HfZrVS6 in P312, sheet, 2 layers | LDA | computed band gap: 0.00 eV
Ag4Au4Sn intermetallic in Imm2 | vdW-DF2 | computed band gap: 0.00 eV
NiC4N2H8O4 in C2/m, sheet, 2 layers | r²SCAN+rVV10 | computed band gap: 2.22 eV
TiRu2Al in P4/mmm | r2SCAN | computed band gap: 0.00 eV
cobalt diselenide, (001) slab, thickness of about 10 Å, with substitution of the outermost Se by S | PBEsol+DMFT | computed band gap: 0.00 eV
BaSrPdAl in R3m, (11-20) surface, 11.0 Å film | PBEsol | computed band gap: 0.00 eV
CsAlSe2 in C2/c, (001) surface, 22.2 Å film | HSE06 | computed band gap: 3.55 eV
cadmium mercury zinc sulfide (CdHg2ZnS4) in I-42m | HSE06 | computed band gap: 1.36 eV